- vanadium disilicide (VSi2) (space group P6222, No. 180), random distribution of V on the Si sublattice, concentration 18% on the silicon sublattice, 12.2 per 100 sites overall: PBEsol shortest distance from V to the nearest V 2.44 Å, shortest distance from V to the nearest Si 2.44 Å, shortest distance from Si to the nearest Si 2.44 Å
- vanadium trialuminide (Al3V) (space group I4/mmm, No. 139), random distribution of Al on the V sublattice, D0₂₂ structure, 6.2 defects per 100 lattice sites, i.e. 25% of the V sublattice: PBEsol shortest distance from V to the nearest V 3.66 Å, shortest distance from V to the nearest Al 2.61 Å, shortest distance from Al to the nearest Al 2.63 Å